{"compound": "HfPdNiAl", "space_group": "P-6m2", "system": "(11-20) surface, 10.4 Å film", "method": "v2-sregTM", "electron work function [eV]": 4.49}
{"compound": "Mg5CdS6", "space_group": "C2/m", "system": "(010) surface, 11.1 Å film", "method": "HSE06", "mean nearest-neighbor separation [Å]": 2.496, "film thickness measured between the outermost atomic centers [Å]": 9.509, "shortest interatomic distance d_min [Å]": 2.438}